First-principles data

Sc2Si4O11 (space group P-1), at 1.5 GPa / r2SCAN+rVV10 / calculated lowest direct band-gap energy E_dir: 4.712 eV
C10H10Cl6IN2P (space group C2/m, #12) / HSE06+D3(BJ) / calculated lowest direct band-gap energy E_dir: 3.278 eV
Na2La2SbCl5 (space group I4/mmm), at 1 GPa / evGW@r2SCAN / calculated lowest direct band-gap energy E_dir: 0.190 eV
Bi1 Br1 Po1 (space group P3m1, #156) / HSE06+D3(BJ) / calculated lowest direct band-gap energy E_dir: 1.033 eV